First-principles data

At the OFR2 level, Mg2Cu4SiGeS6Se2 (Cm) (at 5 GPa) shows a CBM effective mass of 0.28 m_e.
According to WC, Ba2In (P-62m) has a formation enthalpy of -0.31 eV per atom.
According to HSE06, LaZnPO (R-3m) has a theoretical E_g (direct) of 1.993 eV and a hole eff. mass (directional harmonic avg.) of 0.397 m_e. In experiments on LaZnPO (P4/nmm), the band gap is 1.5 eV (approximate).
According to MACE-MPA-0 (machine-learned potential), Cd2As2O7 (P-1) has a bulk modulus B_0 of 86 GPa.